trigonal CoCs2FSe2 in P-3m1 | DD-r²SCANH+SOC | theoretical electronic band gap: 1.89 eV